First-principles data

| formula | space group | system | functional | result |
|---|---|---|---|---|
| strontium hexafluorogermanate | R-3 | conduction electrons | HSE06 + SOC | Seebeck coefficient at 600 K (doping 1e+18 per cm³) -520 μV/K; Seebeck coefficient at 600 K (doping 1e+19 per cm³) -324 μV/K; Seebeck coefficient at 600 K (doping 1e+20 per cm³) -144 μV/K |
| BaY2F8 | C2/m | - | r2SCAN | highest polar longitudinal frequency 504 cm-1 |